Calculated properties

free-standing (111) slab of polar orthorhombic (Pca21) Hf0.5Zr0.5O2 with 6 cation layers, polar axis c, Hf and Zr in alternate planes, with 1 × (OH⁻ added on the positive face and H⁺ added on the negative face), doped with 1 Ge for Hf per 45 Å² cell, dopants in the outermost cation layer at the polarization's positive face / r2SCAN+rVV10 (remark: not checked against measurements) / Ge dissolution energy from rutile-phase GeO2, with monoclinic HfO2 as by-product 0.425 eV per Ge
T-phase (P42/nmc) ZrO2 (101) film with 6 layers of metal ions and vacuum on both sides, indexed on a 3.6 × 3.6 × 5.2 Å cell, with 2 H2O taken up on each face, doped with 1 Ge for Zr per 45 Å² cell, dopants in the outermost cation layer / r2SCAN on r2SCAN+rVV10 geometries (remark: not checked against measurements) / Ge dissolution energy from rutile-phase GeO2, with monoclinic ZrO2 as by-product -0.087 eV per Ge
a free-standing (101) film of 6 cation layers cut from anatase (I41/amd) TiO2, 2×1 cell, bare, doped with 1 Ge for Ti per 39 Å² cell, dopants in the second cation layer / PBEsol on r2SCAN+rVV10 geometries (remark: not checked against measurements) / solution energy (taking up rutile GeO2 and giving off rutile TiO2) 0.301 eV per Ge / ΔE_vac(doped) − ΔE_vac(undoped) with ΔE_vac taken as dopant-side face minus far face -0.03 eV